Calculated properties

Q: What does transition-state theory on rev-vdW-DF2 with r2SCAN+rVV10's prefactor give for a single Co atom adsorbed on monolayer 1T-ZrS2 (remark: the same calculation in r2SCAN+rVV10 missed its lab check on barriers)?
A: The rate per path of hopping in the easiest direction (25 °C) is 2e-06 s⁻¹, the rate per path of hopping in the easiest direction (100 °C) is 0.010 s⁻¹, the rate per path of hopping in the easiest direction (250 °C) is 170 s⁻¹ and the rate per path of hopping in the easiest direction (400 °C) is 37000 s⁻¹.

Task: estimate the transition-state theory on PBEsol with r2SCAN+rVV10's prefactor result for Ti/Cu(110) (single adatom, 1.5% biaxial tensile strain) (remark: not checked against measurements; the adatom is metastable, as it's lower once it enters or rearranges the surface).
Answer: rate per path of hopping in the easiest direction (25 °C) 1.8e+10 s⁻¹ and rate per path of hopping in the easiest direction (100 °C) 4.9e+10 s⁻¹

Q: What does transition-state theory on PBEsol give for a single Co adatom on Al(111) with Mo in a quarter of its top layer (remark: not checked against measurements; the adatom is metastable, as it's lower once it enters or rearranges the surface; the adatom is partly embedded, or the surface buckles under it; functionals disagree on its spin; the added element's arrangement is assumed)?
A: The rate per path of hopping in the easiest direction (25 °C) is 2.9e-10 s⁻¹, the rate per path of hopping in the easiest direction (100 °C) is 8.9e-06 s⁻¹, the rate per path of hopping in the easiest direction (250 °C) is 1.2 s⁻¹ and the rate per path of hopping in the easiest direction (400 °C) is 790 s⁻¹.

Task: estimate the transition-state theory on RPBE with r2SCAN+rVV10's prefactor result for a single Zr adatom on Mo(211) (remark: the same calculation in r2SCAN+rVV10 missed its lab check on barriers).
Answer: rate per path of hopping in the easiest direction (25 °C) 500000 s⁻¹, rate per path of hopping in the easiest direction (100 °C) 1.1e+07 s⁻¹, rate per path of hopping in the easiest direction (250 °C) 3.7e+08 s⁻¹ and rate per path of hopping in the easiest direction (400 °C) 2.6e+09 s⁻¹

Q: What does transition-state theory on r2SCAN+rVV10 give for a single O adatom on bare ZrN(100) (remark: this method missed its lab check on barriers; the program warned about an electronic state)?
A: The rate per path of hopping in the easiest direction (25 °C) is 1.2e+07 s⁻¹, the rate per path of hopping in the easiest direction (100 °C) is 1.4e+08 s⁻¹, the rate per path of hopping in the easiest direction (250 °C) is 2.4e+09 s⁻¹ and the rate per path of hopping in the easiest direction (400 °C) is 1.2e+10 s⁻¹.

Q: What does transition-state theory on HSE06//r2SCAN+rVV10 with r2SCAN+rVV10's prefactor give for a single Co adatom supported on a MoSe2 monolayer sheet (remark: the same calculation in r2SCAN+rVV10 missed its lab check on barriers; assumes that the spin changes freely along the path)?
A: The rate per path of hopping in the easiest direction (25 °C) is 3.2e+11 s⁻¹ and the rate per path of hopping in the easiest direction (100 °C) is 8.2e+11 s⁻¹.

Task: estimate the transition-state theory on r2SCAN+rVV10 with PBEsol's prefactor result for an isolated Zr adatom on Ru(10-10) (remark: this method missed its lab check on barriers; the slab's magnetism may be an artefact; only a scale, as the barrier is under 3 kT).
Answer: rate per path of hopping in the easiest direction (100 °C) 9.7e+10 s⁻¹, rate per path of hopping in the easiest direction (250 °C) 2e+11 s⁻¹ and rate per path of hopping in the easiest direction (400 °C) 2.9e+11 s⁻¹

Q: What does transition-state theory on PBEsol give for an isolated Pd adatom on Ti(0001) (remark: the same calculation in r2SCAN+rVV10 missed its lab check on barriers; the program warned about an electronic state)?
A: The rate per path of hopping in the easiest direction (25 °C) is 5.2e+08 s⁻¹, the rate per path of hopping in the easiest direction (100 °C) is 2.9e+09 s⁻¹, the rate per path of hopping in the easiest direction (250 °C) is 2e+10 s⁻¹ and the rate per path of hopping in the easiest direction (400 °C) is 5.8e+10 s⁻¹.